First-principles data

Formula, Method, Remark, Highest-frequency Γ mode without LO–TO splitting [1/cm]
spinel zinc thiochromite, revPBE, without LO-TO splitting, 360